Calculated properties

hydroxylated α-Al2O3(0001) surface (15.3 bridging OH nm⁻²), reaction Cr(CO)6 → Cr(CO)5* + CO (neutral ligand's displacement), surface cell area 1.37 nm² / r²SCAN+rVV10 / r(Cr-O), bond formed, in the product geometry: 2.30 angstrom